At the GGA-PBE level, Sr$_{2}$Cu$_{5}$Cd$_{5}$ in P$\bar{6}$m2 (remark: doubtful) shows a density of states within about 0.4 eV of the Fermi energy of 0.459 states/eV per atom.
According to GGA-PBE, Hf$_{2}$TiN$_{3}$ in P2/m has a density of states within about 0.4 eV of the Fermi energy of 0.384 states/eV per atom.
At the r2SCAN+rVV10 level, CoCu$_{5}$Sn$_{6}$ in P$\bar{3}$m1 (-2% strain applied along the [1$\bar{1}$00] axis) shows a density of states within about 0.4 eV of the Fermi energy of 0.415 states/eV per atom.
At the GGA-PBEsol level, Tl2201 in I4/mmm (-1% strain applied along the [001] axis) shows a density of states within about 0.4 eV of the Fermi energy of 0.123 states/eV per atom and a strain energy of 0.524 meV per atom.
At the r2SCAN+rVV10 level, TaMo$_{3}$S$_{8}$ in Imm2 (+1% strain applied along the [010] axis) shows a density of states within about 0.4 eV of the Fermi energy of 0.217 states/eV per atom.
According to GGA-PBE, Pb3Ge13 in P3m1 has a density of states within about 0.4 eV of the Fermi energy of 0.182 states/eV per atom.
At the LDA level, Ti$_{2}$Mo$_{2}$S$_{3}$Se$_{5}$ in P3m1 shows a density of states within about 0.4 eV of the Fermi energy of 0.288 states/eV per atom.
At the r2SCAN+D3(BJ) level, W$_{2}$PtReS$_{8}$ in P3m1 shows a density of states within about 0.4 eV of the Fermi energy of 0.356 states/eV per atom, an electron spin polarization in an energy window around E$_{F}$ of 20.31 % and a highest spin moment of any atom of 0.573 μ_B.